Calculated properties

amorphous InGaZnO4 cooled from the melt at 3 K/ps, O atom (neighbours Zn at 2.00 Å (which has 4 O), In at 2.02 Å (5 O), In at 2.11 Å (6 O); 2.62 Å from the defect) at an O vacancy holding two H (charge 0; as two H on metals; the missing O was bonded to 2 In and 1 Ga; nearest metals Ga at 1.9 Å, In at 2.0 Å, In at 2.5 Å, Zn at 3.1 Å and Ga at 3.4 Å) / r2SCAN ΔSCF (remark: not checked against measurements; a learned potential made the glass) / O 1s XPS binding energy shift vs. the mean over O atoms in the defect-free film -0.68 eV
amorphous multicomponent oxide with In, Ga and Zn cations in a mole ratio of 1:4:1, Ga atom (bonded to 4 O; 3.31 Å from the defect) at interstitial H (charge -1; as H on metal; nearest metals Ga at 1.5 Å, Zn at 1.7 Å, Ga at 2.9 Å, Ga at 3.3 Å and Ga at 3.4 Å) / r²SCAN (remark: such values missed their lab check; a learned potential made the glass; usually not the lowest form at this charge) / ⁷¹Ga quadrupolar coupling constant C_Q -23.5 MHz / asymmetry parameter of the nuclear quadrupole interaction 0.89
surface reaction CH2CHCHCH2O(ads) + O(ads) → CH2CHCCH2O(ads) + OH(ads) on Ru(10-11) / harmonic transition-state theory on optB88-vdW//rev-vdW-DF2 (remark: the same calculation in rev-vdW-DF2 missed its lab check on barriers) / base-10 logarithm of the per-site forward rate constant in s⁻¹ at 200 °C and unit coverages 1.6 / base-10 logarithm of the per-site forward rate constant in s⁻¹ at 300 °C and unit coverages 3.7 / base-10 logarithm of the per-site forward rate constant in s⁻¹ at 400 °C and unit coverages 5.2 / base-10 logarithm of the per-site reverse rate constant in s⁻¹ at 300 °C and unit coverages 4.5
beryllium-doped wurtzite ZnO (25% of cation sites), stress-free, one quasi-random Zn36Be12O48 cell / r2SCAN+rVV10 / Bader charge of Zn (average) 1.29 e / Bader charge of Be (average) 1.76 e / Bader charge of O (average) -1.40 e
gas-phase reaction [Sn(OMe)2]2 → 2 Sn(OMe)2 / ωB97M(2)//PBE0-D3(BJ) (remark: not checked against measurements) / dissociation enthalpy ΔH at 298 K 167.8 kJ mol⁻¹
anatase (titania), manganese atom occupying a titanium lattice site (MnTi), with the pure elements as reservoirs / HSE06 (remark: a hybrid suits this metal reservoir poorly; not checked against measurements) / formation energy at the VBM for charge state -1 6.94 eV
H_i in a-In-Ga-Zn-O (In:Ga:Zn = 2:1:1), 171-atom sample no. 3 / DD-PBE0 (remark: a learned potential made the glass; the activation energy is too high, to judge by measurements; the highest saddle's energy is only estimated) / long-range diffusion barrier relative to the most stable site, q = +1 1.55 eV
CuAl2 (space group I4/mcm), interstitial B / r2SCAN + defect scattering theory (remark: not checked against measurements) / Δρ_0,avg/c in the dilute limit 6.30 μΩ cm per at.% / specific residual resistivity along the a axis (dilute limit) 6.11 μΩ cm per at.% / specific residual resistivity along the c axis (dilute limit) 6.67 μΩ cm per at.%
H loss from Mo(N(CH3)2)4* to give Mo(CH3NCH2)(N(CH3)2)3* and H* on Mo(110) in the presence of 14.3 Si adatoms per nm², 1.75 nm² cell / harmonic transition-state theory on rev-vdW-DF2 (remark: this method missed its lab check on clean surfaces' barriers; an adsorbed state may be short-lived; the surface itself rearranges) / base-10 logarithm of the per-site reverse rate constant in s⁻¹ at 300 °C and unit coverages -1.4
amorphous indium gallium oxide with an atomic In:Ga ratio of 1:5, O atom (bonded to 2 In and 1 Ga at 1.82 to 2.14 Å), defect-free, quenched sample 1 / r2SCAN with semicore states (remark: such values missed their lab check; a learned potential made the glass) / ¹⁷O C_Q 3.20 MHz
a-SiO2 with a surface OH coverage of 4.1 per nm², reaction O-[C8H11O2Si]* + Hf(NMe2)4 → O-Hf(NMe2)3* + [C8H11O2Si]NMe2 (Hf(NMe2)4 = tetrakis(dimethylamido)hafnium) at a full inhibitor layer of trimethoxy(phenyl)silane (bound by SiPh(OMe)3 + H* → SiC8H11O2* + CH4O; 2.1 per nm²), 1.45 nm² cell / rev-vdW-DF2//r2SCAN+rVV10 (remark: not checked against measurements; one patch of a glass that a learned potential made; the slab has a lower form) / apparent activation energy relative to the separated reactants 0.95 eV / activation barrier relative to the adsorbed state 1.73 eV / reaction energy to the adsorbed products, relative to the separated reactants 0.19 eV / net reaction energy with reactants and products at infinite separation -0.37 eV
4H-SiC (space group P63mc), interstitial Rh, net spin 2 μB at charge +1 and 1 μB at charge 0, in a metastable form at charge +1 / HISS (remark: such values missed their lab check) / PL FWHM (0 K, hole capture, initial charge 0) 0.31 eV
WO3(001) (monoclinic, clean surface), ordered monolayer of the carboxylic acid C9H18O2 (R-COOH → RCOO* + H*, R = octyl, H* on a surface anion), 1.84 molecules per nm², 1 per cell / r2SCAN+rVV10 on rev-vdW-DF2 geometries (remark: this kind of calculation missed its lab check; such changes were mostly too negative; protons moved, so the layer isn't quite the equation's product) / ΔWF upon coating (vacuum-level offset, band bending not included) -1.31 eV
aqueous cleavage of the Ga-O bond of Ga(OH)2(H2O)-OIn(OH)2(H2O) (a cluster model of an oxide of In, Ga, Zn or Sn, such as IGZO or ITO) by H2O2 (keeping its O-O bond), 3 further explicit waters, etchant at 1 mol/L, a path on which the metal first binds the new group / r2SCAN-D4/SMD//B3LYP-D4 (remark: this method missed its lab check; includes the metal's uptake of water; the metal may hold too few waters; forms with a further bridge, which can be much lower, were left out) / free energy of the pre-reaction complex with respect to the isolated reactants at 25 °C -44.2 kJ mol⁻¹ / Gibbs free energy of the first transition state (Ga-O bond formation and H transfer) relative to the separated reactants at 25 °C -30.3 kJ mol⁻¹ / ΔG of the intermediate vs. separated reactants (bond intact, new ligand other than H2O on the metal, 25 °C) -39.7 kJ mol⁻¹ / G_rel(TS2) at 25 °C (Ga–O bond rupture, isolated reactants = 0) -10.6 kJ mol⁻¹ / Gibbs free energy of the product complex relative to the separated reactants at 25 °C -32.7 kJ mol⁻¹
elementary step N2H4* + Cl* → NH2NH* + HCl* on β-Mo2N(001) with mixed Mo/N termination / optB88-vdW//rev-vdW-DF2 (remark: not checked against measurements) / reaction energy with each species adsorbed separately 1.33 eV
aluminum nitride (space group No. 216), substitutional Y on the Al site at the (111) intrinsic stacking fault, charge 0, relative to its site in the bulk / r2SCAN (VASP) (remark: not checked against measurements) / E_seg (hexagonal stacking, 0.3 Å from the fault midplane toward the cation face) -0.067 eV / segregation energy E_seg (negative if favourable) in locally hexagonal stacking, 2.2 Å from the fault centre on the anion-face side 0.044 eV / E_site at d = 2.8 Å from the fault center (cation-face side, cubic layer) -0.142 eV / site energy at 4.7 Å from the fault center toward the anion face (cubic stacking) -0.032 eV / site energy at 12.3 Å from the fault center toward the anion face (cubic stacking) -0.002 eV